gaseous ReO2Me, name: methyldioxorhenium
functional: PBE0-D3(BJ)//ωB97X-D3(BJ)
singlet–triplet splitting ΔE_ST (triplet minus singlet, no ZPE): 0.07 eV

gaseous IrO2(OH), name: hydroxodioxoiridium
functional: r2SCAN-D4//ωB97X-D3(BJ)
singlet–triplet splitting ΔE_ST (triplet minus singlet, no ZPE): 0.43 eV

gaseous Ir(iPr-amd), name: (N,N'-diisopropylacetamidinato)iridium
functional: B2GP-PLYP-D3(BJ)//ωB97X-D3(BJ)
singlet–triplet splitting ΔE_ST (triplet minus singlet, no ZPE): 0.43 eV

gaseous Hf(OH)⁺, singlet, cation of: hydroxohafnium
functional: B2GP-PLYP-D3(BJ)//ωB97X-D3(BJ)
singlet–triplet splitting ΔE_ST (triplet minus singlet, no ZPE): 0.36 eV